enol tautomer of hexafluoroacetylacetone adsorbed on a bare copper (100) surface, not dissociated, surface concentration 0.99E14 cm-2 by vdW-DF2 -> shortest bond from adsorbate C to surface Cu 2.10 Å
Al(acac)(CH3)2 adsorbed on Al/Cu-terminated θ-CuAl2(101), acac: acetylacetonate by rev-vdW-DF2 -> shortest C–Cu bond length between adsorbate and surface 2.07 Å, shortest O–Al bond length between adsorbate and surface 1.84 Å, adsorbate Al–C bond length 1.97 Å, longest C-C bond length in the adsorbate 1.52 Å, longest Al-O bond length in the adsorbate 1.93 Å, longest C-O bond length in the adsorbate 1.50 Å